First-principles data

compound, space group, functional, field gradient Vzz (Ir) [×10²¹ V/m²], field gradient's asymmetry (Ir), quadrupole coupling size (Ir) [MHz], highest NQR line (Ir) [MHz]
RhIrB, Fdd2, r2SCAN meta-GGA, 11.5, 0.62, 227, 121